At the PBEsol+D3 level, β-indium monoselenide shows a cell volume per atom of 29 Å³/atom.
At the DFT (PBE) level, BiNiO3 (P4mm) shows a cell volume per atom of 12 Å³/atom.
According to DFT (PBEsol), gamma-TiCu (P4/nmm) (-3% uniaxial strain along [001], other dimensions held) has a DOS within ~0.2 eV of E_F of 0.588 states/eV per atom and an avg. Fermi velocity v_F of 3.702 10⁵ m/s.
According to DFT-LDA, magnesium silicon phosphide (Pna21) has an E_form of -0.4 eV atom⁻¹.